Computed values

compound & functional & remark & bond dissociation enthalpy, ΔH_298 [kJ mol⁻¹] \\
\hline
gas-phase reaction Ti(NMe2)3(OAc) → Ti(NMe2)3 + OAc & CCSD(T)//PBE0-D3(BJ) & not checked against measurements; the program warned about an electronic state & 507.0 \\
gas-phase reaction GeCl3(OAc) → GeCl3 + OAc & CCSD(T)//PBE0-D3(BJ) & not checked against measurements; the program warned about an electronic state & 380.4 \\